Task: estimate the DFT-PBEsol result for PtLaGe<sub>2</sub> (space group No. 63).
Answer: density of states within about 0.4 eV of the Fermi level 0.379 states/eV per atom, shear modulus (Hill average) 47.02 GPa, Young's modulus (Hill average) 123.2 GPa, Poisson's ratio (Hill average) 0.310, longitudinal speed of sound in a polycrystal 4.215 km/s and transverse speed of sound in a polycrystal 2.211 km/s

Task: estimate the SCAN+rVV10 result for a Hf substitutional on Zr in Ta<sub>2</sub>ZrSiC<sub>4</sub> (space group No. 156) (1 in every 4 substituted).
Answer: density of states within about 0.4 eV of the Fermi level 0.419 states/eV per atom

Q: What does PBEsol+SOC give for an Al substitutional on Si in Co<sub>3</sub>Si (space group No. 194) (1 in every 6 substituted)?
A: The density of states within about 0.4 eV of the Fermi level is 1.366 states/eV per atom, the net spin moment of the cell is 18.36 μB, the largest spin moment on one atom is 1.075 μB and the largest orbital moment on one atom, in size is 0.047 μB.

Q: What does rev-vdW-DF2 give for Ti substituting for Hf in HfZr3STe7 (space group P3m1) (1 in 4)?
A: The density of states within about 0.4 eV of the Fermi level is 0.304 states/eV per atom.

Task: estimate the HISS result for a neutral P vacancy in Sc2PAs (space group R-3m) (28-atom cell).
Answer: density of states within about 0.4 eV of the Fermi level 0.130 states/eV per atom

Q: What does DFT-PBEsol give for C54 titanium disilicide?
A: The density of states within about 0.4 eV of the Fermi level is 0.359 states/eV per atom.

Task: estimate the DFT-r2SCAN result for Ti<sub>2</sub>HfCr<sub>3</sub>N<sub>6</sub> (space group No. 156).
Answer: density of states within about 0.4 eV of the Fermi level 0.277 states/eV per atom, spin polarisation near the Fermi level -7.27 % and largest spin moment on one atom 2.537 μB

Q: What does DFT-r2SCAN give for a Cd substitutional on Sn in SnTa<sub>3</sub> (space group No. 223) (25% Cd substitution)?
A: The density of states within about 0.4 eV of the Fermi level is 1.057 states/eV per atom.

Q: What does DFT-r2SCAN give for a Ni substitutional on Pd in AlGa<sub>4</sub>Pd (space group No. 140) (1 in every 4 substituted) (remark: doubtful)?
A: The density of states within about 0.4 eV of the Fermi level is 0.232 states/eV per atom.

Q: What does optPBE-vdW give for In<sub>2</sub>Sb<sub>3</sub>GaTe<sub>9</sub> (space group No. 8)?
A: The density of states within about 0.4 eV of the Fermi level is 0.232 states/eV per atom.

Task: estimate the DFT-r2SCAN result for Sr2Pt3Al4Ge (space group P-4m2).
Answer: density of states within about 0.4 eV of the Fermi level 0.459 states/eV per atom

Task: estimate the DFT-PBEsol result for AlAu<sub>4</sub>Ba<sub>2</sub>Ge<sub>3</sub> (space group No. 115).
Answer: density of states within about 0.4 eV of the Fermi level 0.444 states/eV per atom, shear modulus (Hill average) 33.42 GPa, Young's modulus (Hill average) 87.69 GPa, elastic constant C11 129.4 GPa, elastic constant C12 37.23 GPa and elastic constant C13 64.29 GPa

Task: estimate the r2SCAN+SOC result for a Te substitutional on As (4-fold site) in Cu<sub>4</sub>AgCa<sub>2</sub>As<sub>3</sub> (space group No. 21) (1 in every 9 substituted).
Answer: density of states within about 0.4 eV of the Fermi level 0.284 states/eV per atom

Q: What does r2SCAN+D3(BJ) give for MoNbV<sub>2</sub>S<sub>8</sub> (space group No. 44)?
A: The density of states within about 0.4 eV of the Fermi level is 0.330 states/eV per atom, the spin polarisation near the Fermi level is -0.37 % and the largest spin moment on one atom is 1.088 μB.

Task: estimate the DFT-HSE06 result for a Ga substitutional on Sn (8-fold site) in BiSn<sub>3</sub>Cu<sub>4</sub>Ni<sub>6</sub> (space group No. 8) (1 in every 9 substituted).
Answer: density of states within about 0.4 eV of the Fermi level 0.321 states/eV per atom

Task: estimate the HISS result for a S substitutional on Se (site 5 of 5) in Pt<sub>4</sub>SnSe<sub>10</sub> (space group No. 164) (2.5% S substitution) (remark: doubtful: differences from other cells or methods may come from unequal k-meshes, smearings or other settings).
Answer: density of states within about 0.4 eV of the Fermi level 0.049 states/eV per atom

Task: estimate the r2SCAN+rVV10 result for a Mn substitutional on Mg in Ag<sub>3</sub>Pd<sub>2</sub>Mg<sub>3</sub> (space group No. 189) (1 in every 9 substituted).
Answer: density of states within about 0.4 eV of the Fermi level 0.321 states/eV per atom, spin polarisation near the Fermi level -3.44 %, net spin moment of the cell 4.495 μB and largest spin moment on one atom 4.321 μB

Task: estimate the DFT-HSE06 result for neutral antisite As on the Pt sublattice (next to 1 As) in Pt<sub>8</sub>Ba<sub>2</sub>As (space group No. 8) (periodic cell with 33 atoms).
Answer: density of states within about 0.4 eV of the Fermi level 0.402 states/eV per atom

Task: estimate the r2SCAN+SOC result for a neutral Au vacancy defect (next to 2 Ag, 8 Au and 2 Zr) in AgAu<sub>6</sub>Zr (space group No. 12) (periodic cell with 32 atoms).
Answer: density of states within about 0.4 eV of the Fermi level 0.400 states/eV per atom

Task: estimate the DFT-r2SCAN result for a neutral P vacancy defect (next to 3 Hf and 6 Ti) in TiHfP (space group No. 157) (periodic cell with 27 atoms).
Answer: density of states within about 0.4 eV of the Fermi level 0.532 states/eV per atom

Task: estimate the DFT-PBEsol result for a neutral Sn vacancy defect in Sn<sub>3</sub>AgHf<sub>5</sub> (space group No. 193) (periodic cell with 36 atoms).
Answer: density of states within about 0.4 eV of the Fermi level 0.672 states/eV per atom

Q: What does TM give for a B substitutional on N (next to 3 Hf and 3 Sc) in Hf<sub>3</sub>Sc<sub>5</sub>N<sub>8</sub> (space group No. 166) (1 in every 16 substituted)?
A: The density of states within about 0.4 eV of the Fermi level is 0.169 states/eV per atom.

Q: What does DFT-HSE06 give for a Hf substitutional on Zr in Al<sub>3</sub>Pd<sub>4</sub>Zr (space group No. 166) (1 in every 4 substituted)?
A: The density of states within about 0.4 eV of the Fermi level is 0.376 states/eV per atom.

Q: What does r2SCAN-L give for RhMg<sub>2</sub>Ca<sub>8</sub> (space group No. 12)?
A: The density of states within about 0.4 eV of the Fermi level is 0.922 states/eV per atom.

Task: estimate the r2SCAN+SOC result for Hg substituting for Al (8-fold site) in Ca3Ag2Al9 (space group C2/m) (1 in 18).
Answer: density of states within about 0.4 eV of the Fermi level 0.246 states/eV per atom

Task: estimate the BEEF-vdW result for neutral antisite Nb on the Zr sublattice in Nb<sub>2</sub>ZrHfN<sub>4</sub> (space group No. 156) (periodic cell with 32 atoms).
Answer: density of states within about 0.4 eV of the Fermi level 0.289 states/eV per atom

Q: What does DFT-r2SCAN give for neutral antisite Al on the Cu sublattice (next to 4 Al, 6 Cu and 2 Ni) in Al<sub>2</sub>Cu<sub>5</sub>Ni (space group No. 123) (periodic cell with 32 atoms)?
A: The density of states within about 0.4 eV of the Fermi level is 0.323 states/eV per atom.

Q: What does r2SCAN+rVV10 give for a neutral Ca vacancy defect in AlGa<sub>4</sub>Ag<sub>3</sub>Ca<sub>2</sub> (space group No. 115) (periodic cell with 30 atoms)?
A: The density of states within about 0.4 eV of the Fermi level is 0.429 states/eV per atom.

Q: What does DFT-PBEsol give for a neutral C vacancy defect in GaCo<sub>2</sub>CrC (space group No. 123) (periodic cell with 30 atoms)?
A: The density of states within about 0.4 eV of the Fermi level is 0.834 states/eV per atom, the spin polarisation near the Fermi level is -16.61 %, the net spin moment of the cell is 18.65 μB and the largest spin moment on one atom is 1.581 μB.

Task: estimate the GAM result for a neutral Mo vacancy (site 2 of 3) in V3Mo5N8 (space group P-3m1) (32-atom cell).
Answer: density of states within about 0.4 eV of the Fermi level 0.484 states/eV per atom

Task: estimate the vdW-DF-cx result for Ni<sub>2</sub>PdIrSi<sub>2</sub> (space group No. 99).
Answer: density of states within about 0.4 eV of the Fermi level 0.403 states/eV per atom

Q: What does DFT-r2SCAN give for TiAg3Zn12 (space group P4/mmm)?
A: The density of states within about 0.4 eV of the Fermi level is 0.288 states/eV per atom.